crystal  space group  case  method  remark  result
ZrF4(100) in the β phase  -  ligand transfer F* + AlH(CH3)2 → H* + AlF(CH3)2, which hands H to a top Zr atom (originally bonded to 6 F), simulation cell with a 1.54 nm² cross-section parallel to the surface  transition-state theory on HSE06-D3(BJ)//r²SCAN+rVV10  r2SCAN+rVV10 missed its lab check on barriers; a higher saddle may lie on the way; a lower path may exist; the products lie above the transition state  log10 of the rate constant of crossing the barrier in s⁻¹ (from the adsorbed state, 150 °C) 4.8; log10 of the rate constant of crossing the barrier in s⁻¹ (from the adsorbed state, 250 °C) 6.3; log10 of the rate constant of crossing the barrier in s⁻¹ (from the adsorbed state, 350 °C) 7.3
cubic Ni3Al (trinickel aluminide)  #221  one F atom captured by the Al monovacancy, F coordinated by 1 Al and 2 Ni, one Ni displaced from its lattice site onto the Al sublattice  RPBE on rescaled r²SCAN geometries  not checked against measurements; run without spin, though r2SCAN would give the crystal moments  binding energy of interstitial F to the vacancy (positive if they attract, without zero-point energy) 2.44 eV; binding energy of interstitial F to the vacancy (positive if they attract, with zero-point energy from r2SCAN) 2.48 eV
a-HfO2 slab with 6.7 surface OH per nm²  -  reaction BuPO3H2 → PC4H10O3* + H* (BuPO3H2 = butylphosphonic acid), 10 Pa gas pressure, 1.19 nm² cell  transition-state theory on HSE06-D3(BJ)//r²SCAN+rVV10  r2SCAN+rVV10 missed its lab check on sticking probabilities; no saddle was found; one patch of a glass that a learned potential made  log10 of the forward rate per site in s⁻¹, ignoring the reverse reaction (250 °C) 4.3
V_O + F near the Si4O5N2/Si(001) interface  -  0.3 Å into the a-Si4O5N2 from interface 1  TASK  one site in one model; shallow levels aren't counted  stable charge with the Fermi level at the VBM of Si 0.00 e; stable charge with the Fermi level at the CBM of Si -1 e